Simulation summary

With PBE0-D3(BJ)//ωB97X-D3(BJ), we obtain for the gas-phase ion-pair formation e⁻ + GeH3(NMe2) → GeH3⁻ + NMe2⁺ + e⁻ (remark: not checked against measurements; a ground state's spin is unsure; the ion is taken intact, though it has a lower isomer) a thermodynamic threshold energy at 0 K of 9.98 eV.
Calculations on SiCl<sub>2</sub>⁺ formation from gas-phase SiOCl<sub>2</sub> (e⁻ + SiOCl<sub>2</sub> → SiCl<sub>2</sub>⁺ + O + 2e⁻) with r2SCAN-D4//ωB97X-D3(BJ) (remark: not checked against measurements) yield a thermodynamic threshold energy at 0 K of 14.95 eV.
With r2SCAN-D4//ωB97X-D3(BJ), we obtain for the gas-phase ion-pair formation e⁻ + SiMe2(NC4H8) → SiMe2⁻ + NC4H8⁺ (rearranged) + e⁻ (ligand: pyrrolidino) (remark: not checked against measurements) a thermodynamic threshold energy at 0 K of 7.67 eV.
With B2GP-PLYP-D3(BJ)//ωB97X-D3(BJ), we obtain for the gas-phase dissociative ionization e⁻ + Si(CH2Ph)(OMe)3 → Si(OMe)3 + CH2Ph⁺ + 2 e⁻ (remark: not checked against measurements) a thermodynamic threshold energy at 0 K of 10.73 eV.
With CCSD(T)//ωB97X-D3(BJ), we obtain for the gas-phase ion-pair formation e⁻ + SiCpMe → SiCp⁺ + CH3⁻ + e⁻ (remark: not checked against measurements) a thermodynamic threshold energy at 0 K of 7.85 eV.
With ωB97M-V//ωB97X-D3(BJ), we obtain for the gas-phase dissociative ionization e⁻ + AlH2(OMe) → AlH2⁺ + OCH3 + 2 e⁻ (remark: not checked against measurements) a thermodynamic threshold energy at 0 K of 11.93 eV.
With B2GP-PLYP-D3(BJ)//ωB97X-D3(BJ), we obtain for the gas-phase ion-pair formation e⁻ + Ta(NtBu)F2 → TaF2⁻ + NtBu⁺ (rearranged) + e⁻ (remark: not checked against measurements; a ground state's spin is unsure) a thermodynamic threshold energy at 0 K of 10.87 eV.
Calculations on TaOF<sub>2</sub>⁺ formation from gas-phase TaOF<sub>3</sub> (e⁻ + TaOF<sub>3</sub> → TaOF<sub>2</sub>⁺ + F + 2e⁻) with r2SCAN-D4//ωB97X-D3(BJ) (remark: not checked against measurements) yield a thermodynamic threshold energy at 0 K of 15.55 eV.
Calculations on dissociative electron attachment to gas-phase SeO<sub>2</sub>(OH) producing SeO<sub>2</sub>⁻ and OH with B2GP-PLYP-D3(BJ)//ωB97X-D3(BJ) (remark: not checked against measurements) yield a thermodynamic threshold energy at 0 K of -0.98 eV.
Calculations on the gas-phase dissociative ionization e⁻ + InF3(NCMe) → InF2(NCMe)⁺ + F + 2 e⁻ (NCMe: acetonitrile) with B2GP-PLYP-D3(BJ)//ωB97X-D3(BJ) (remark: not checked against measurements) yield a thermodynamic threshold energy at 0 K of 11.91 eV.
Calculations on the gas-phase dissociative electron attachment e⁻ + Zn(dmae)2 → Zn(dmae) + dmae⁻ (dmae: 2-dimethylaminoethoxo) with r2SCAN-D4//ωB97X-D3(BJ) (remark: not checked against measurements) yield a thermodynamic threshold energy at 0 K of 2.35 eV.
Calculations on the gas-phase dissociative electron attachment e⁻ + Ti(SMe)4 → Ti(SMe)3 + SMe⁻ with PBE0-D3(BJ)//ωB97X-D3(BJ) (remark: not checked against measurements) yield a thermodynamic threshold energy at 0 K of 1.24 eV.
With CCSD(T)//ωB97X-D3(BJ), we obtain for dissociative electron attachment to gas-phase PO(OH)<sub>2</sub> producing PO(OH)⁻ and OH (remark: not checked against measurements) a thermodynamic threshold energy at 0 K of 2.05 eV.
With B2GP-PLYP-D3(BJ)//ωB97X-D3(BJ), we obtain for Cl⁺ fragment ion production via e⁻ + MnOCl<sub>2</sub> → MnOCl + Cl⁺ + 2e⁻ in the gas phase (remark: not checked against measurements; spin-contaminated) a thermodynamic threshold energy at 0 K of 15.17 eV.
Calculations on the dissociative attachment process e + SiF(OH)<sub>3</sub> → F + Si(OH)<sub>3</sub>⁻ in the gas phase with B2GP-PLYP-D3(BJ)//ωB97X-D3(BJ) (remark: not checked against measurements) yield a thermodynamic threshold energy at 0 K of 5.73 eV.
Calculations on F⁺ fragment ion production via e⁻ + SeOF<sub>3</sub> → SeOF<sub>2</sub> + F⁺ + 2e⁻ in the gas phase with CCSD(T)//ωB97X-D3(BJ) (remark: not checked against measurements) yield a thermodynamic threshold energy at 0 K of 18.08 eV.
With CCSD(T)//ωB97X-D3(BJ), we obtain for the gas-phase ion-pair formation e⁻ + HfF(OH)2 → Hf(OH)2⁺ + F⁻ + e⁻ (remark: not checked against measurements) a thermodynamic threshold energy at 0 K of 9.95 eV.
With PBE0-D3(BJ)//ωB97X-D3(BJ), we obtain for the gas-phase dissociative ionization e⁻ + HfH4 → HfH3⁺ + H + 2 e⁻ (remark: not checked against measurements) a thermodynamic threshold energy at 0 K of 10.58 eV.
Calculations on F⁺ fragment ion production via e⁻ + NbFCl<sub>2</sub> → NbCl<sub>2</sub> + F⁺ + 2e⁻ in the gas phase with r2SCAN-D4//ωB97X-D3(BJ) (remark: not checked against measurements) yield a thermodynamic threshold energy at 0 K of 23.41 eV.
With PBE0-D3(BJ)//ωB97X-D3(BJ), we obtain for the gas-phase dissociative ionization e⁻ + In(NEtMe)3 → In(NEtMe)2⁺ + NEtMe + 2 e⁻ (remark: not checked against measurements) a thermodynamic threshold energy at 0 K of 8.17 eV.
With r2SCAN-D4//ωB97X-D3(BJ), we obtain for the gas-phase dissociative ionization e⁻ + SnF4(SMe2) → SnF3(SMe2)⁺ + F + 2 e⁻ (remark: not checked against measurements) a thermodynamic threshold energy at 0 K of 12.12 eV.
With B2GP-PLYP-D3(BJ)//ωB97X-D3(BJ), we obtain for the dissociative (e,2e) ionization of gas-phase In(NCO) to NCO⁺ and neutral In (remark: not checked against measurements) a thermodynamic threshold energy at 0 K of 16.04 eV.
With PBE0-D3(BJ)//ωB97X-D3(BJ), we obtain for the electron-attachment-induced cleavage of vapor-phase RhI(CO)<sub>3</sub> into neutral Rh(CO)<sub>3</sub> and the atomic iodine anion (remark: not checked against measurements) a thermodynamic threshold energy at 0 K of -0.24 eV.
Calculations on the gas-phase dissociative electron attachment e⁻ + nPrCHO → CH2CH2CHO + CH3⁻ (parent molecule: butanal) with CCSD(T)//ωB97X-D3(BJ) (remark: not checked against measurements) yield a thermodynamic threshold energy at 0 K of 3.71 eV.
Calculations on the gas-phase dissociative ionization e⁻ + HNMe2 → NMe2⁺ + H + 2 e⁻ (parent molecule: dimethylamine) with PBE0-D3(BJ)//ωB97X-D3(BJ) (remark: a ground state's spin is unsure; the ion is taken intact, though it has a lower isomer) yield a thermodynamic threshold energy at 0 K of 12.46 eV.
With B2GP-PLYP-D3(BJ)//ωB97X-D3(BJ), we obtain for the gas-phase dissociative ionization e⁻ + Zr(SMe)4 → Zr(SMe)3 + SMe⁺ + 2 e⁻ (remark: not checked against measurements) a thermodynamic threshold energy at 0 K of 12.95 eV.
With PBE0-D3(BJ)//ωB97X-D3(BJ), we obtain for the gas-phase dissociative ionization e⁻ + Sb(vinyl)2 → Sb(vinyl)⁺ + C2H3 + 2 e⁻ (remark: not checked against measurements) a thermodynamic threshold energy at 0 K of 10.55 eV.
With PBE0-D3(BJ)//ωB97X-D3(BJ), we obtain for the gas-phase dissociative ionization e⁻ + HCO → CH⁺ + O + 2 e⁻ (remark: not checked against measurements) a thermodynamic threshold energy at 0 K of 19.36 eV.
Calculations on the gas-phase dissociative electron attachment e⁻ + GaH2(SMe) → GaH(SMe)⁻ + H with CCSD(T)//ωB97X-D3(BJ) (remark: not checked against measurements) yield a thermodynamic threshold energy at 0 K of 1.63 eV.
With PBE0-D3(BJ)//ωB97X-D3(BJ), we obtain for the gas-phase dissociative electron attachment e⁻ + AcOEt → CH3CHOC(O)CH3 + H⁻ (parent molecule: ethyl acetate) (remark: not checked against measurements) a thermodynamic threshold energy at 0 K of 3.34 eV.
Calculations on the gas-phase dissociative electron attachment e⁻ + SiH3(NHtBu) → SiH3⁻ + NHtBu with r2SCAN-D4//ωB97X-D3(BJ) (remark: not checked against measurements) yield a thermodynamic threshold energy at 0 K of 2.50 eV.
Calculations on the gas-phase dissociative electron attachment e⁻ + InF(NH2) → InF + NH2⁻ with r2SCAN-D4//ωB97X-D3(BJ) (remark: not checked against measurements) yield a thermodynamic threshold energy at 0 K of 0.35 eV.